DFT results

wurtzite ZnO with Sr on 4.17% of the cation sites, stress-free, one quasi-random Zn46Sr2O48 cell, single domain
functional: hybrid DFT (HSE06)
remark: the same calculation in r2SCAN+rVV10 missed its lab check
piezoelectric constant d33: 11.3 pm/V
piezoelectric constant d31: -5.4 pm/V
piezoelectric constant d15: -10.7 pm/V
piezoelectric constant d33,f of a clamped film (along c): 5.87 pm/V

amorphous SiO₂ surface bearing 4.1 OH groups per nm², reaction [C5H9O2]* + Ru(tmm)(CO)3 → [C5H9O2]Ru(tmm)(CO)2* + CO (Ru(tmm)(CO)3 = tricarbonyl(trimethylenemethane)ruthenium) at a full inhibitor layer of pivalic acid (bound by tBuCOOH + OH* → C5H9O2* + H2O; 2.8 per nm²), less one molecule per cell,, supercell area of 1.45 nm²
functional: r2SCAN+rVV10
remark: not checked against measurements; an unconfirmed saddle; one patch of a glass that a learned potential made; the slab has a lower form
transition-state energy (relative to the separated reactants): 1.12 eV
activation barrier (from the adsorbed state): 1.84 eV

uncovered (0001) face of cobalt, O atom (in MoO2; bonded to Mo, and to 3 Co of the surface) of the adsorbed product of the step MoO2Cl* → MoO2* + Cl* (earlier: MoO2Cl2 dissociates at its bond to Cl), coverage 1.19 × 10¹⁴ cm⁻²
functional: RPBE ΔSCF on r2SCAN+rVV10 geometries
remark: its lab check passed, but had no case like this; the product may have lower forms
core-level O 1s binding energy (from the Fermi level, calibrated to one measured line): 530.47 eV

amorphous Si₃N₄ with NH₂ and NH surface densities of 4.3 and 4.3 nm⁻², respectively, C atom (bonded to H and 2 C; one of 4 alike) of intact adsorbed MgCp2, coverage 0.86 × 10¹⁴ cm⁻²
functional: PBEsol ΔSCF on r2SCAN+rVV10 geometries
remark: its lab check passed, but had no case like this; one small patch, and a learned potential made the glass; the surface is metastable, as it has a lower form; partly dissociated, with a bond stretched by over 18%
core-level C 1s binding energy (from the vacuum level of the adsorbate-free surface, calibrated to one measured line): 287.36 eV

the gas-phase dissociation PdCp(OH)⁻ → Pd(OH)⁻ + Cp
functional: ωB97M-V//ωB97X-D3(BJ)
remark: not checked against measurements
dissociation energy at 0 K: 2.77 eV

TiO₂ (rutile), (101) film at +3% biaxial strain, space group P1, the ideal rutile cell's axes, single domain at 0 K and fixed strain
functional: r2SCAN+rVV10 with PBEsol's Born charges and ε∞
remark: this method missed its lab check; undoped rutile TiO2 comes out much too soft
permittivity between fields of ±1 MV/cm (normal to the film): 198
polarization induced by 1 MV/cm (normal to the film, in the stiffer sense): 17.12 μC/cm²
energy density stored at 1 MV/cm (normal to the film, in the stiffer sense): 8.94 J/cm³

Ag at the Σ17 (410)[001] symmetric tilt grain boundary in fcc Cu, substitutional solute on the Cu site, 3.79 atoms nm⁻²
functional: DFT (r2SCAN)
shortest Ag-Cu distance: 2.65 Å
Bader charge of the Ag solute: -0.03 e
expansion normal to the boundary, relative to the clean one: 0.11 Å

the reaction CHCHCHC* → CHCHCC* + H* on Al/Ir-terminated IrAl(110)
functional: harmonic transition-state theory on optB88-vdW//rev-vdW-DF2
remark: the same calculation in rev-vdW-DF2 missed its lab check on barriers
log10 of the forward rate constant in s⁻¹ (200 °C): 1.0
log10 of the forward rate constant in s⁻¹ (300 °C): 3.1
log10 of the forward rate constant in s⁻¹ (400 °C): 4.6
log10 of the backward rate constant in s⁻¹ (300 °C, per site at unit coverages): 2.2

CoSi(100) slab with one Ga atom substituted at the Co site 4.3 Å below its Co/Si-terminated surface
functional: rev-vdW-DF2
remark: this method missed its lab check on pure metals; the clean slab may be magnetic
substitution energy (Ga taken from gaseous GaH3 minus 3/2 H2, Co returned to ferromagnetic solid Co): 1.03 eV

an extra Ir atom in amorphous Si3N4, charge 0, mean over cells' lowest sites
functional: DFT (r2SCAN)
remark: a learned potential made the glass; the guest binds to a flaw of the glass in some cells
Bader charge of Ir: -0.43 e
net spin moment: 1 μB

bilayer WS₂ (0° twist, sliding from AbA BcB to AbA CaC), under a normal load of 4 GPa, stacking sequence read from the bottom, uppercase = anion
functional: optB86b-vdW
remark: not checked against measurements; sensitive to the choice of valence shells
sliding barrier: 37.15 meV per unit cell
sliding barrier per area: 4.273 meV/Å²
peak interlayer shear stress: 1173 MPa

underdense amorphous InGaZnO₄ of density 4.75 g/cm³, Ga atom (bonded to 4 O; 3.83 Å from the defect) at interstitial H (charge +1; as a hydroxyl; nearest metals Ga at 2.4 Å, Ga at 2.6 Å, Zn at 2.7 Å, Zn at 2.9 Å and In at 3.2 Å)
functional: DFT (r2SCAN)
remark: not checked against measurements; a learned potential made the glass; without the cell's charged background, about 0.2 eV higher per unit of positive charge; with the core hole its sign may differ
initial-state Ga 1s binding-energy shift (relative to its element's mean in the defect-free film): 0.22 eV
initial-state Ga 1s binding-energy shift (relative to the same atom without the defect): 0.04 eV

InCl₃ adsorbed on Ru(0001) precovered with 1 ML H in fcc hollows, molecular adsorption, coverage 0.99 nm⁻²
functional: r2SCAN+rVV10
shortest bond from adsorbate In to surface Ru: 2.90 Å
largest change in In-Cl bond length on adsorption: 0.067 Å

elementary step CHCHCHCHCC* + * → CHCCHCHCC* + H* on Mo(110)
functional: optB88-vdW//rev-vdW-DF2
remark: not checked against measurements
reaction energy (each species adsorbed separately): -0.93 eV

gas-phase dissociative ionization e⁻ + AlMe2Cl → AlMe2⁺ + Cl + 2 e⁻
functional: B2GP-PLYP-D3(BJ)//ωB97X-D3(BJ)
remark: not checked against measurements
thermochemical threshold energy at 0 K: 11.33 eV

gaseous ZrCp, name: (cyclopentadienyl)zirconium
functional: PBE0-D3(BJ)//ωB97X-D3(BJ)
remark: not checked against measurements; a ground state's spin is unsure
vertical ionization energy: 5.48 eV
adiabatic ionization energy: 5.48 eV
vertical electron affinity: 0.59 eV
adiabatic electron affinity: 0.61 eV

single gas-phase pair of neutral Nb and Pt atoms, energies in the center-of-mass system, collision at zero impact parameter, lowest state found
functional: scalar-relativistic r2SCAN
remark: not checked against measurements
distance of closest approach (at 300 eV): 0.956 Å
distance of closest approach (at 1000 eV): 0.724 Å
distance of closest approach (at 3000 eV): 0.530 Å

alpha-Al₂O₃, In substitutional on Al (In(Al)), charge +1, spin 1/2, about C1 symmetry, nucleus: Al with 6 O at 1.85 to 1.97 Å, 3.33 Å from the atom with the most spin
functional: hybrid DFT (HSE06)
remark: the isotropic part lacks core polarization
isotropic ²⁷Al hyperfine coupling a: -10.0 MHz
axial ²⁷Al hyperfine coupling b (A∥ = a + 2b): 0.73 MHz

amorphous multicomponent oxide with In, Ga and Zn cations in a mole ratio of 3:1:2, O atom (bonded to 1 In, 1 Ga and 1 Zn; 3.70 Å from the defect) at an O vacancy holding one H (charge -1; as H on metal; the missing O was bonded to 4 In; nearest metals In at 1.9 Å, In at 2.0 Å, In at 2.3 Å, In at 2.3 Å and Ga at 3.5 Å)
functional: DFT (r2SCAN)
remark: such values missed their lab check; a learned potential made the glass; metals trap two of the electrons, and in HSE06 such forms are almost never as stable as charge +1
quadrupole coupling C_Q of ¹⁷O: 3.82 MHz
field-gradient asymmetry η: 0.71

GaN(101̄0) (clean surface), reacted EtOH (split into C2H5O (on Ga) and H (on N)), coverage 1.01 × 10¹⁴ cm⁻²
functional: r2SCAN on r2SCAN+rVV10 geometries
remark: other products may be lower
shift of the vacuum level by the adsorbate (relative to the adsorbate-free surface): -0.11 eV

CuAl₂ in I4/mcm, #140, Mo substitutional on Al (Mo(Al))
functional: RPBE
remark: not checked against measurements
formation energy relative to that of Mo's most stable site (extreme Cu-rich limit, where a native defect costs no energy): 0.00 eV
formation energy relative to that of Mo's most stable site (extreme Al-rich limit, where a native defect costs no energy): 0.40 eV
formation energy relative to that of Mo's most stable site (chemical potentials midway between their two extremes): 0.00 eV

removal of one hydrogen atom from an isolated PbH₄ molecule to leave PbH₃
functional: CCSD(T)//ωB97X-D3(BJ)
remark: not checked against measurements
bond dissociation energy at 0 K: 2.84 eV

gaseous InMe(NMe2)2, name: bis(dimethylamido)(methyl)indium
functional: ωB97X-D3(BJ)
zero-point energy: 5.421 eV

Al₂Ca in Fd3̄m, #227, paired Al and Ca vacancies
functional: RPBE
remark: the same calculation in r2SCAN missed its lab check on diffusion in compounds
migration barrier: 0.71 eV
activation energy of diffusion, formation plus migration (stoichiometric crystal at 300 °C): 3.04 eV

Gd/Ta co-substituted Pca2₁ Hf₀.₅Zr₀.₅O₂ (Gd on 6.25% of cation sites, Ta on 6.25% of cation sites), 0 GPa, one Hf₁₄Zr₁₄Gd₂Ta₂O₆₄ quasirandom supercell, lowest of the unconstrained ferroelectric switching paths found, 32 formula units
functional: HSE06 on r2SCAN+rVV10 geometries
remark: not checked against measurements; its saddle is one of uniform reversal
switching barrier: 41.4 meV per formula unit

clean (100)-oriented TiN surface, full inhibitor layer of acetic acid (bound by AcOH → C2H3O2* + ½ H2), grafting density 5.6 molecules/nm², 1.78 nm² simulation cell
functional: r2SCAN+rVV10
work function: 2.81 eV

O-vacancy complex with 2 N in place of 2 neighboring O, near the interface between amorphous HfO₂ and the amorphous In₃GaZn₂O₈ beneath it, depth in a-HfO₂ = 0.1 Å, relative to interface 1
functional: DFT (r2SCAN)
remark: one site in one model; the glass itself may hold the carrier; the defect moves or rebonds away from this site; includes a wider rearrangement of the stack; the same calculation in HSE06 missed its lab check
transition level above valence band of amorphous In3GaZn2O8 (+3/0): 0.89 eV

(In + F)-doped rutile TiO₂ (8-f.u. cell, 1 Ti replaced with In, 1 O replaced with F), lowest-energy configuration found, relaxed to zero stress, space group Cm
functional: r2SCAN+rVV10
remark: not checked against measurements
share of O in the valence band edge: 0.97
share of Ti in the conduction band edge: 0.93
share of O in the conduction band edge: 0.06

RhSi in Pnma, #62, B at an interstitial site (Bᵢ), preferred site, B from B₂H₆ with H₂ evolution
functional: r2SCAN+rVV10 on rescaled r2SCAN geometries
remark: not checked against measurements
solution energy (without zero-point energy): 1.44 eV
solution energy (with zero-point energy from r2SCAN): 1.08 eV

gas-phase dissociation BMeCl2⁻ → BCl2⁻ + CH3
functional: ωB97M-V//ωB97X-D3(BJ)
remark: not checked against measurements; the ion is at best metastable
dissociation energy at 0 K: 3.14 eV

a-InZnO (In:Zn = 5:1), O atom (bonded to 4 In; 3.02 Å from the defect) at an O vacancy (charge +2; the missing O was bonded to 4 In and 1 Zn; nearest metals Zn at 2.2 Å, In at 2.5 Å, In at 2.6 Å, In at 2.7 Å and In at 2.8 Å)
functional: HSE06 on r2SCAN geometries
remark: such values missed their lab check; a learned potential made the glass
quadrupole coupling C_Q of ¹⁷O: -2.12 MHz

gas-phase dissociative electron attachment e⁻ + NbMe → Nb⁻ + CH3
functional: CCSD(T)//ωB97X-D3(BJ)
remark: not checked against measurements; an atom's spin-orbit lowering may be too small
thermochemical threshold energy at 0 K: 1.68 eV